formula	symmetry	case	functional	remark	surface energy relative to the bulk and H2 molecules [J/m²]
(100) ordered Sn0.25Ge0.75 surface	C2	4.2 Å film, hydrogen-capped	BEEF-vdW	doubtful: it includes the strain energy of another functional's geometry	0.447
(110) ordered Si0.5Sn0.5 surface	I213	10.1 Å film, hydrogen-capped	r2SCAN+rVV10	doubtful: it includes the strain energy of another functional's geometry	0.422